crystal  space group  theory  modulus of rigidity [GPa]  E [GPa]
YLiRb2Cl6  #225  r2SCAN+rVV10  15  37